Computed values

Compound, Case, Method, Remark, "In 1s binding energy shift without final-state effects, relative to the In average in the defect-free film [eV]", Initial-state In 1s core-level binding energy shift relative to the same atom in the defect-free structure [eV]
amorphous ternary oxide containing indium and zinc in a mole ratio of 2 to 1, "In atom (bonded to 6 O; 2.93 Å from the defect) at an O vacancy holding two H (charge +2; as one H on metal and a hydroxyl; the missing O was bonded to 1 In and 2 Zn; nearest metals Zn at 1.7 Å, In at 2.1 Å, Zn at 2.5 Å, In at 3.4 Å and In at 3.5 Å)", r²SCAN, "not checked against measurements; a learned potential made the glass; without the cell's charged background, about 0.2 eV higher per unit of positive charge; with the core hole its sign may differ", 0.48, 0.31